baddeleyite-type HfO2, complex formed by an interstitial N atom and a S substitutional on O (N_i–S_O) by DFT-HSE06 (remark: S_O–N_i(+5) can rearrange into a lower defect; S_O–N_i(+5) may not be converged; S_O–N_i can rearrange into a lower defect; N_i can rearrange into a lower defect; a level of S_O–N_i may be missing) → association energy for (S_O-N_i)^••••• formed from S_O^•• + N_i^••• (positive means attraction) 0.28 eV